Calculated properties

- Mo3ReS8 in Pmm2, Se substituting for S (site 1 of 4), 1 in 16: PBE+D3(BJ) density of states within about 0.4 eV of the Fermi level 0.208 states/eV per atom
- B2 MgSc: r2SCAN+SOC density of states within about 0.4 eV of the Fermi level 1.004 states/eV per atom
- Ta5NbC6 in P2/m, P substituting for C (site 3 of 4), 8.33% P: WC density of states within about 0.4 eV of the Fermi level 0.301 states/eV per atom
- Zr₃Ta₂C₅ in R3̄m: WC density of states within about 0.4 eV of the Fermi level 0.268 states/eV per atom
- face-centered cubic Cu, Ag at a substitutional site, doped with 12.5% silver: PBE+rVV10L (remark: doubtful: the k-mesh, or the interpolation on it, may be too coarse) density of states within about 0.4 eV of the Fermi level 0.321 states/eV per atom
- Ta₄NbMo₃C₆ in Pm: r2SCAN density of states within about 0.4 eV of the Fermi level 0.375 states/eV per atom, energy of mixing from Ta2Nb2C3 and Ta2Mo2C3 in the R3m structure -46.18 meV/atom
- Co₂Al₅ in C2/m, Fe substituting for Co, doped with 12.5% iron: PBE density of states within about 0.4 eV of the Fermi level 0.427 states/eV per atom
- TiAu₂ in I4/mmm, biaxially strained by -0.8% in the (001) plane: PBE density of states within about 0.4 eV of the Fermi level 0.625 states/eV per atom, spin polarisation near the Fermi level 23.96 %, largest spin moment on one atom 0.260 μB
- cubic Laves phase HfNi₂, Ti substituting for Hf, 1 of 8 replaced: PBEsol density of states within about 0.4 eV of the Fermi level 0.830 states/eV per atom
- alpha-LaC₂, S substituting for C, 1 of 16 replaced: rVV10 density of states within about 0.4 eV of the Fermi level 0.337 states/eV per atom
- ZrWC₂ in P6̄m2, Hf substituting for Zr, doped with 11.1% hafnium: PBEsol density of states within about 0.4 eV of the Fermi level 0.583 states/eV per atom
- NiCuSi in F4̄3m, neutral Cu monovacancy, 24-atom host supercell: vdW-DF density of states within about 0.4 eV of the Fermi level 0.453 states/eV per atom
- Ga₂Al₂N₂AsP in P2, Sb substituting for P, 1 of 4 replaced: r2SCAN (remark: doubtful) density of states within about 0.4 eV of the Fermi level 0.089 states/eV per atom
- HfZr2CN2 in P3m1, O substituting for N (next to 3 Hf and 3 Zr), 1 in 8: PBEsol density of states within about 0.4 eV of the Fermi level 0.287 states/eV per atom
- cubic antiperovskite Ca₃AuN, C substituting for N, doped with 25% carbon: AM05 density of states within about 0.4 eV of the Fermi level 0.541 states/eV per atom
- Ru₁₁Rh in Amm2: AM05 density of states within about 0.4 eV of the Fermi level 0.820 states/eV per atom
- RbCd₄As₃ in R3̄m, P substituting for As (8-fold site), 1 of 12 replaced: PBEsol density of states within about 0.4 eV of the Fermi level 0.084 states/eV per atom
- Ti₄Nb₃Al₉ in P4/mmm, neutral Nb monovacancy (site 2 of 2), 32-atom host supercell: r2SCAN density of states within about 0.4 eV of the Fermi level 0.606 states/eV per atom
- SrPd₂As₂ in P4/mmm, In substituting for Pd, doped with 25% indium: WC density of states within about 0.4 eV of the Fermi level 0.378 states/eV per atom
- LiAc₄HgGe₂ in R3̄m, Mg substituting for Hg, 1 of 4 replaced: PBEsol density of states within about 0.4 eV of the Fermi level 0.835 states/eV per atom
- IrRu in R3̄m, Fe substituting for Ru, 1 of 16 replaced: PBEsol density of states within about 0.4 eV of the Fermi level 0.949 states/eV per atom, spin polarisation near the Fermi level 0.24 %, net spin moment of the cell 1.907 μB, largest spin moment on one atom 2.093 μB
- hexagonal close-packed Ru, neutral Ru self-interstitial, 36-atom host supercell: PBEsol density of states within about 0.4 eV of the Fermi level 0.812 states/eV per atom
- Mg₂Sc in P6₃/mmc, neutral Mg monovacancy, 24-atom host supercell: r2SCAN density of states within about 0.4 eV of the Fermi level 1.000 states/eV per atom
- LiBSTe in Pmm2, neutral B on the Li site, 32-atom host supercell: PBE density of states within about 0.4 eV of the Fermi level 0.217 states/eV per atom
- TiWAl₆ in C2/m, neutral N interstitial, 24-atom host supercell: PBE density of states within about 0.4 eV of the Fermi level 0.359 states/eV per atom
- Ni₃Al₄ in P1̄, neutral Ni on the Al site (site 2 of 2), 35-atom host supercell: r2SCAN density of states within about 0.4 eV of the Fermi level 0.530 states/eV per atom
- LaIr3B2 in P6/mmm, neutral La vacancy, 36-atom cell: PBEsol density of states within about 0.4 eV of the Fermi level 0.371 states/eV per atom
- ZrMoS₄ in P6̄m2: PBE density of states within about 0.4 eV of the Fermi level 0.171 states/eV per atom
- In₇Bi in P6̄m2: PBE (remark: doubtful: the k-mesh, or the interpolation on it, may be too coarse) density of states within about 0.4 eV of the Fermi level 0.509 states/eV per atom
- NiO in Fm3̄m, Li substituting for Ni, doped with 25% lithium: PW91 (remark: not the ground state) density of states within about 0.4 eV of the Fermi level 0.704 states/eV per atom, net spin moment of the cell 0.001 μB, largest spin moment on one atom 0.000 μB
- WGeSi in Cmmm, neutral Si on the W site (next to 4 Ge and 6 Si), 36-atom host supercell: PBEsol density of states within about 0.4 eV of the Fermi level 0.275 states/eV per atom
- V₂NbB₃ in P3̄m1: PBE density of states within about 0.4 eV of the Fermi level 0.277 states/eV per atom